{"formula": "amorphous In-Zn oxide (In:Zn = 1:5)", "case": "Zn atom (bonded to 4 O; 3.56 Å from the defect) at an O vacancy (charge +2; the missing O was bonded to 4 Zn; nearest metals Zn at 2.2 Å, Zn at 2.2 Å, Zn at 2.3 Å, Zn at 2.6 Å and In at 2.9 Å)", "xc": "LAK on r²SCAN geometries", "remark": "such values missed their lab check; a learned potential made the glass", "QCC C_Q for Zn-67 [MHz]": -16.7}